{"compound": "intermetallic Ru7CoAl8", "space_group": "Cmmm", "system": "neutral Co-on-Al antisite (Co_Al) (next to 8 Ru), 32-atom supercell, elemental reference states", "method": "r2SCAN+rVV10", "formation energy [eV]": 1.9}
{"compound": "intermetallic PtAu5Cu6", "space_group": "Immm", "system": "neutral Cu vacancy (V_Cu) (next to 7 Au, 4 Cu and 1 Pt), 36-atom supercell, elemental reference states", "method": "PET-OMat-S (machine-learned potential)", "formation energy [eV]": 0.6}
{"compound": "intermetallic MgSc2Hf", "space_group": "R-3m", "system": "neutral Hf vacancy (V_Hf), 36-atom supercell, elemental reference states", "method": "DFT-HSE06", "remark": "doubtful: it includes the strain energy of another functional's geometry", "formation energy [eV]": 2.2}
{"compound": "intermetallic CaYRhPd", "space_group": "F-43m", "system": "neutral Ca vacancy (V_Ca), 32-atom supercell, elemental reference states", "method": "PET-OMat-S (machine-learned potential)", "formation energy [eV]": 2.5}